Mo(CH₃C(CH₂)(CH₃)N)* → Mo* + CH₃C(CH₂)(CH₃)N* on Mo(111) by r2SCAN+rVV10//rev-vdW-DF2 (remark: the same calculation in rev-vdW-DF2 missed its lab check) => energy barrier for the surface reaction from the adsorbed initial state 0.92 eV
loss of one H atom from adsorbed C₂H₅ to the Ru(101̄1) surface, leaving CH₃CH* and H* by RPBE//rev-vdW-DF2 => energy barrier for the surface reaction from the adsorbed initial state 0.28 eV
N₂H₄* → 2 NH₂* step on Ir(111) bearing an adlayer of 7.8 NH/nm², slab cell with a surface area of 1.03 nm² by RPBE//rev-vdW-DF2 (remark: the layer rearranges into a higher form than its reference, and a lower one may exist; the barrier may be too high, as the path starts above the reactants' lowest state; the reactant is unbound in this method, so this means little) => energy barrier for the surface reaction from the adsorbed initial state 0.77 eV
Cl transfer from adsorbed SiHCl₃ to the Mo/Si-terminated tetragonal MoSi₂(110) surface to give SiHCl₂* and Cl* by optB88-vdW//rev-vdW-DF2 (remark: the same calculation in rev-vdW-DF2 missed its lab check) => energy barrier for the surface reaction from the adsorbed initial state 0.18 eV, apparent activation energy relative to the gas-phase reactant -1.60 eV
dissociation step *RhCl(PF₃) → *RhCl + *PF₃ on O/Rh(111) with 6.0 O atoms per nm² already on the surface, slab cell with a surface area of 1.01 nm² by r2SCAN+rVV10//rev-vdW-DF2 (remark: the same calculation in rev-vdW-DF2 missed its lab check on clean surfaces' barriers; the barrier may be too high, as the path starts above the reactants' lowest state; the layer rearranges into a higher form than its reference, and a lower one may exist; the barrier may be too low, as DFT didn't follow the whole path; the slab's lower magnetic state isn't used) => energy barrier for the surface reaction from the adsorbed initial state 0.79 eV, reverse activation energy relative to the separately adsorbed products 1.34 eV, transition-state destabilisation relative to the clean surface, both energies referenced to the gas (positive = less stable) 1.32 eV